First-principles data

formula, space group, system, theory, remark, result, experimental value
Lu4AsS3, I4/mmm, -, r2SCAN+rVV10, -, formation energy from the elements -2.04 eV atom⁻¹, -
Co4Ga3Ge, R-3m, -, r2SCAN, the magnetic order is undecided, largest local moment 0.87 μB; net magnetization 0.00 T; magnitude of the spin polarization at the Fermi level 0.00 %; min(E_non-FM) − EFM -3 meV per magnetic atom, -
SrNiZn, Pnma, -, r2SCAN, -, B0 52 GPa, -
Y2PS, R-3m, -, r2SCAN, -, formation energy from the elements -2.14 eV atom⁻¹, -
tetragonal CeC2, -, -, r2SCAN, -, B0 82 GPa, -
CdAu2SiO4, I-4, -, HSE06, -, theoretical band gap 0.46 eV, -
Th2MgGa2, P4/mbm, (301) surface plane, r2SCAN, -, surface formation energy 1.38 J/m^2, -
Ag4Ta7(AsF6)F42, P1, (101) surface plane, r2SCAN+D4, -, surface formation energy 0.20 J/m^2, -
PdAs2O6, P-31m, -, r2SCAN, -, net spin moment 0.00 μ_B/atom, -
Hf3C2, C2/m, slab: large, r2SCAN, -, DFT-r2SCAN adsorption energy of atomic fluorine -2.766 eV, -
MgZr3N, Cmcm, (011) surface plane, r2SCAN, -, surface formation energy 1.69 J/m^2, -
Cu20O8(AsO4)7(SO4), P1, -, r2SCAN+U, the magnetic order is undecided, net spin moment 0.00 μ_B/atom, -
FeCo6Zn3, P21/m, -, r2SCAN, -, shear modulus 84 GPa; Young's modulus of elasticity 217 GPa, -
Cu7V6O19, P-1, -, r2SCAN+U+rVV10, -, formation energy from the elements -1.75 eV atom⁻¹, -
Th5Rh2, C2/c, (30-1) surface plane, r2SCAN, -, surface formation energy 1.24 J/m^2, -
Pt9Ag17As, R3m, (10-11) surface plane, r2SCAN, -, surface formation energy 1.06 J/m^2, -
CuCd24Be7Se32, P-43m, -, r2SCAN+rVV10, the magnetic order is undecided, net spin moment 0.02 μ_B/atom, -
Mg3ZnO4, P-43m, -, "r2SCAN+U, scaled to measurement", -, r2SCAN+U-derived photon energy of Mn(II) emission 2.52 eV, -
Ca2GdO3, P-3m1, -, r2SCAN, -, largest local moment 6.96 μB; net magnetization 0.00 T; magnitude of the spin polarization at the Fermi level 0.00 %; min(E_non-FM) − EFM -34 meV per magnetic atom, -
La2ZnO4, Pnma, -, HSE06, -, theoretical band gap 4.36 eV, -
Fe47GaGe16, I4/mmm, -, r2SCAN, -, cell volume per atom 12.4 Å^3/atom, -
ordered Ta0.25Nb0.75C, Cmmm, lithium dissolved at low concentration, r2SCAN, -, dilute heat of solution of Li 0.50 eV; heat of solution of lithium at its solubility limit 0.72 eV; V(cell with one Li solute) − V(pristine cell) -1.6 Å³, -
Na2Sn4O9, P-3c1, -, r2SCAN, -, r2SCAN-calculated ε_inf 3.83, -
rock-salt LaTe, -, -, r2SCAN+rVV10, -, theoretical density 6.56 g cm⁻³; E_coh 5.21 eV atom⁻¹; density of states at the Fermi level 0.694 per eV per atom, "density 6.68 g/cm³ (cubic, theoretical density)"
Sc3GeSe2, Immm, (010) surface plane, r2SCAN+rVV10, -, workfunction 3.36 eV, -
In3Al8BiSb12, P1, start: r²SCAN, GW (G0W0@r2SCAN), -, theoretical band gap 0.82 eV, -
SmCu4P2, P4_2/mnm, -, r2SCAN, 4f moments left out, net spin moment 0.00 μ_B/atom, -
Mg7Ag2, P-3m1, -, r2SCAN, -, lowest energy change on exchanging the positions of two dissimilar atoms -0.03 eV, -
Ba5OS4, R-3m, -, r2SCAN, -, net spin moment 0.00 μ_B/atom, -
AgSbTe, Pnma, -, r2SCAN+rVV10, -, B0 41 GPa, -
VIn31Sn16Se16, P2, -, r2SCAN+rVV10, -, formation energy from the elements -0.27 eV atom⁻¹, -
olivine-type Mg2SnSe4, -, -, "the study of doping limits (r2SCAN+rVV10, against HSE06's band edges)", -, "upper limit of the Fermi level under n-type doping, measured down from the CBM 0.32 eV; p-type pinning level E_pin − E_VBM 0.58 eV; lower of the n-type and p-type doping limits 0.32 eV", -